compound, space group, system, method, remark, result
the gas-phase reaction ZrI(OMe)3 → Zr(OMe)3 + I, -, -, r2SCAN-D4//PBE0-D3(BJ), not checked against measurements, BDE_298 355.0 kJ mol⁻¹
the gas-phase dissociative ionization e⁻ + BiBr2 → BiBr⁺ + Br + 2 e⁻, -, -, r2SCAN-D4//ωB97X-D3(BJ), not checked against measurements, reaction threshold energy from thermochemistry at 0 K 10.46 eV
Si, Fd-3m, "In on Si's site at the 90° Shockley partial, Burgers vector 1/6⟨112⟩, line along ⟨110⟩, glide plane (111), core structure: glide set, with the double-period reconstruction, one defect per 15.4 Å of line", dielectric-dependent r2SCAN hybrid on r2SCAN geometries, the same calculation in r2SCAN missed its lab check, "defect–dislocation binding energy for q = -1, positive for attraction 0.76 eV"
monoclinic HfO₂, -, "v(Hf)-mediated Nb(Hf) diffusion, path: the lowest for long-range travel along one line, charge -3", HSE06, a rival form or path lies close; not checked against measurements, "ΔP_min, lowest principal value of the transition-state elastic dipole tensor less the orientational average of the ground-state one (P > 0 for expansion) -7.6 eV; second-largest eigenvalue of the migration dipole tensor P_sad − ⟨P_gs⟩, ground state averaged over its orientations, positive sign for dilation 9.2 eV; max. principal value of the migration dipole tensor, transition state minus orientational average of the ground state (> 0 for expansion) 13.6 eV"
HCO adsorbed on (0001)-oriented Ru precovered with ethylbenzene at 1.3 × 10¹⁴ molecules/cm², -, "1.59 nm² cell, PhEt: ethylbenzene", r2SCAN+rVV10//rev-vdW-DF2, the same calculation in rev-vdW-DF2 missed its lab check on clean surfaces; an adsorbed state may be short-lived, "ΔE_form with CH₄, H₂O and H₂ gases as the energy reference 1.10 eV"
hydrogenated amorphous carbon with 36 atomic percent hydrogen (simulated as C₉₆H₅₄), -, "reaction C=C + HF → C(F)-CH of one molecule with one C=C bond, at one 1.37 Å bond picked for a low product, with the attacked C bonded to 1 H and 2 C, and the double bond's other C to 3 C at angles of 108° and 127° to the bond, before the molecule comes", r2SCAN+rVV10, the glass is a bond-switching model, Bader charge on C at the site of attack -0.10 e; Bader charge of the double bond's other C 0.04 e
Ti(HF)NF* formation from Ti(NH)F₂* on N/Ti-terminated TiN(100), -, -, optB88-vdW//rev-vdW-DF2, the same calculation in rev-vdW-DF2 missed its lab check, activation energy from the adsorbed reactant 2.89 eV
F₂ on β-Si₃N₄(0001) with surface coverages of 6.0 OH/nm² and 6.0 NH/nm², -, "not dissociated, surface concentration 0.67E14 cm-2", r2SCAN+rVV10, "not checked against measurements; the surface is metastable, as it has a lower form; at best metastable, as a reacted form is lower in r2SCAN+rVV10", adsorption energy E_ads (negative = exothermic) -0.20 eV